Computed values

| Formula | Symmetry | System | Functional | Result |
|---|---|---|---|---|
| Ti6Ni17Si7 | Fm-3m, #225 | - | r²SCAN | computed band gap 0.0 eV |
| YHfONS | P3m1, #156 | temperature: 300 | Boltzmann equation in PET-MAD, on a structure that the potential relaxed and DFT didn't | mean lattice thermal conductivity at 300 K by the Boltzmann equation in a learned potential 12.16 W/(m K); lattice thermal conductivity in its best direction at 300 K by the Boltzmann equation in a learned potential 14.47 W/(m K); lattice thermal conductivity in its worst direction at 300 K by the Boltzmann equation in a learned potential 7.54 W/(m K); ratio of the best direction's lattice thermal conductivity to the worst's at 300 K by the Boltzmann equation in a learned potential 1.92; mean lattice thermal conductivity with one isotope of each element at 300 K by the Boltzmann equation in a learned potential 12.25 W/(m K); mean width of the phonons, as a share of their frequency, at 300 K by the Boltzmann equation in a learned potential 1.10 % |
| BiGaTe | R-3m | - | r2SCAN+rVV10 | density 6.83 g/cm³; energy above competing phases 47 meV/atom; cohesive energy 2.92 eV/atom; states at Fermi level 0.05 per eV per atom |
| Mg2GaSbN4 | I-42m | (102) surface | r²SCAN | work function 4.6 eV |
| HfCr6Ge5As | Pm | - | r²SCAN | volume 15 Å³/atom |
| LaSm2Th4N7 | R-3m, #166 | - | r2SCAN, from the optical spectrum | plasma energy of the free electrons 4.11 eV |
| CuSiPS | R3m | - | r2SCAN+rVV10 | formation energy -0.4 eV/atom |
| Tl3PbZrTe4I | P41, #76 | - | r2SCAN+rVV10 | magnetic moment 0.0 μB/atom |
| AgTaTeO6 | Pna21 | - | r²SCAN | formation energy -1.7 eV/atom |
| La3BeTiS7 | P63, #173 | - | r2SCANh | computed least direct gap 1.21 eV; computed band gap with spin-orbit coupling 1.20 eV; density 4.30 g/cm³; energy above competing phases 20 meV/atom |
| ZnAl2SnN4 | I-42m, #121 | - | HSE06 with spin-orbit coupling where it matters, at 300 K | density-of-states mass of the holes in HSE06 2.20 mₑ |
| AlSb7O19 | C2, #5 | nonmagnetic calculation | r²SCAN | formation energy -1.6 eV/atom |